Simulation summary

Formula  System  Theory  Remark  Result
NH3 on the (111) surface of iridium precovered with 1.9 CH2CHCH2 species per nm²  1.03 nm² surface supercell  rev-vdW-DF2  this method missed its lab check on clean surfaces  E_ads (negative if bound) -0.97 eV; shift in adsorption energy vs. the clean surface (positive if weaker) 0.33 eV
Mo(C6H6)2 surface species on tetragonal MoSi2(110) with Mo and Si in the outermost layer  -  rev-vdW-DF2  this method missed its lab check  E_ads (negative if bound) -0.92 eV; formation energy relative to Mo(s), CH4(g) and H2(g) 13.27 eV
Si2Cl6 adsorbed on Si-terminated PtSi(011) (axes b < a < c) precovered with 3.8 CH3 per nm²  1.58 nm² surface supercell  RPBE//rev-vdW-DF2  the same calculation in rev-vdW-DF2 missed its lab check on clean surfaces  E_ads (negative if bound) 0.46 eV; shift in adsorption energy vs. the clean surface (positive if weaker) 0.11 eV
AlF(ads) on NiAl(100) with Al termination  -  optB88-vdW//rev-vdW-DF2  the same calculation in rev-vdW-DF2 missed its lab check  E_ads (negative if bound) -2.43 eV; formation energy relative to Al(s), HF(g) and H2(g) -2.58 eV